| Formula | Space group | Theory | Tb 5d PDOS at E_F (states/eV/Tb atom) | Au 5d PDOS at E_F (states/eV/Au atom) | In 5s PDOS at E_F (states/eV/In atom) | In 5p PDOS at E_F (states/eV/In atom) |
|---|---|---|---|---|---|---|
| AuInTb | P-62m | r2SCAN | 0.53 | 0.054 | 0.022 | 0.27 |